## In3GaTeSe3 (Pm), -2.25% biaxial strain in the (001) plane
PBEsol+D3 results
calculated bandgap energy: 0.67 eV

## HP3-silicon(IV) sulfide
HSE06@PBE results
calculated bandgap energy: 3.83 eV

## InAu$_{7}$O$_{4}$ (No. 12)
HSE03 results
calculated bandgap energy: 1.08 eV

## Ni$_{2}$GaBi (No. 31), -0.75% uniaxial deformation along [001]
PW91 results
calculated bandgap energy: 0.00 eV

## Hf$_{6}$ZrN$_{7}$ (No. 12), (001) plane strained biaxially by +0.8%
DFT (PBE) results
calculated bandgap energy: 0.00 eV

## ReO3-type tungstia
r2SCAN meta-GGA results
calculated bandgap energy: 0.94 eV
experimental value: WO3 (phase not stated): band gap 2.7 eV (indirect, approximate)

## RbAgCuBr4 (P4/nmm)
DFT (PBEsol) results
calculated bandgap energy: 0.00 eV

## trizinc tellurate (Zn$_{3}$TeO$_{6}$) (No. 146)
HSEsol results
calculated bandgap energy: 3.03 eV

## Mg$_{2}$AsI (No. 160), +3% (0001) biaxial strain, out-of-plane dimension fixed
HSE06@PBE results
calculated bandgap energy: 1.40 eV

## HfZrSe4 (P-4m2)
vdW-DF-C09 results
calculated bandgap energy: 0.31 eV

## ordered Mg$_{0.375}$Zn$_{0.625}$O (No. 156), +2% uniaxial deformation along [1-100]
HSE06@PBE results
calculated bandgap energy: 2.87 eV

## PbGeTi$_{2}$O$_{6}$ (No. 123), constrained to the PbGeHf$_{2}$O$_{6}$ lattice
DFT (PBE) results
calculated bandgap energy: 1.61 eV

## ditantalum pentoxide (Ta$_{2}$O$_{5}$) (No. 65), under 2.5 GPa
HSE06@PBE results
calculated bandgap energy: 3.99 eV
experimental value: Ta2O5 (phase not stated) at ambient pressure: band gap 4.0 eV

## MgVPBr (No. 25)
WC results
calculated bandgap energy: 0.00 eV

## SnPBr (No. 156), under 2 GPa
GLLB-SC results
calculated bandgap energy: 1.07 eV

## B1 zinc monoxide, +1.6% (001) biaxial strain, out-of-plane dimension fixed
HSE06@PBE results
calculated bandgap energy: 2.48 eV
experimental value: unstrained ZnO (wurtzite, P63mc): band gap 3.37 eV